Simulation summary

At the r2SCAN level, orthorhombic YScMg in Cmcm, orthorhombic shows a ħω_p (intraband, unscreened) of 2.69 eV, a smallest principal value of unscreened ħω_p of 1.68 eV, a first (lowest) plasmon energy of 11.65 eV, a −ε′/ε″ (633 nm) of 0.11, a solar absorptance of an opaque sample of 43 % and a fraction of daylight transmitted by a 10-nm-thick film of 25 %.
At the r2SCAN level, Y2Cu3Si in Fmmm shows a ħω_p (intraband, unscreened) of 3.66 eV, a smallest principal value of unscreened ħω_p of 3.11 eV, a first (lowest) plasmon energy of 13.57 eV, a −ε′/ε″ (633 nm) of 0.88, a solar absorptance of an opaque sample of 35 % and a fraction of daylight transmitted by a 10-nm-thick film of 42 %.
At the r2SCAN level, tetragonal Zr3Rh5Si2 in P4/mbm, tetragonal shows a ħω_p (intraband, unscreened) of 3.95 eV, a smallest principal value of unscreened ħω_p of 2.00 eV, a first (lowest) plasmon energy of 18.64 eV, a solar absorptance of an opaque sample of 46 %, a fraction of daylight transmitted by a 10-nm-thick film of 22 % and a hyperbolic bandwidth of 0.00 eV.
According to r2SCAN, tetragonal Sc3Ga2 in P4/mbm, tetragonal has a ħω_p (intraband, unscreened) of 2.34 eV, a smallest principal value of unscreened ħω_p of 1.87 eV, a first (lowest) plasmon energy of 14.09 eV, a −ε′/ε″ (633 nm) of 0.53, a solar absorptance of an opaque sample of 44 % and a fraction of daylight transmitted by a 10-nm-thick film of 43 %.